Simulation summary

| Crystal | Space group | System | Functional | Result |
|---|---|---|---|---|
| rhombohedral Ba6Ca2As2Te5 | R-3m, no. 166 | neutral V_Te center, Te-rich | r²SCAN+rVV10 | defect formation energy 4.44 eV |
| monoclinic Ta6Ga2Ge9As(001) slab | C2, no. 5 | - | DFT-r2SCAN | work function 4.38 eV |